crystal & case & theory & remark & result \\
\hline
amorphous Al2O3 on an amorphous InGa3Zn2O8 substrate & O atom (bonded to 1 Al at 1.74 Å, 1 Ga at 1.85 Å and 1 Zn at 2.01 Å; 4.0 Å from the defect's centre; 1.1 Å into the amorphous InGa3Zn2O8 from the interface) at an O vacancy with added 2 H (charge +4; 1.1 Å into the amorphous Al2O3 from the interface) in a stack & r²SCAN ΔSCF on HSE06 geometries & atoms' shifts narrowly missed their lab check; one small model of the interface; includes a wider rearrangement of the stack; atoms move off their sites; the passivant doesn't stay bonded at the defect & defect-induced shift in the O 1s binding energy of the same atom 1.10 eV \\
methylated amorphous SiO2 with 2.8 Si-CH3/nm² and 1.4 OH/nm² (model of SiOCH) & reaction O-H* + SiH4 → O-SiH3* + H2, A = 1.45 nm² per cell & r²SCAN+rVV10 & one patch of a glass that a learned potential made; the slab may have a lower form & Bader atomic charge of the O atom taking part in the reaction, at the transition state -1.55 e; Bader atomic charge of the Si atom taking part in the reaction, at the transition state 2.87 e \\